DFT results

| crystal | symmetry | theory | result |
|---|---|---|---|
| (110)-oriented In2 Se5 Tl4 surface | P4132 | r2SCAN+rVV10 | ionization energy 4.56 eV |
| La4Cu3WO12 | P63/mmc | r2SCAN+U | bulk modulus 118 GPa |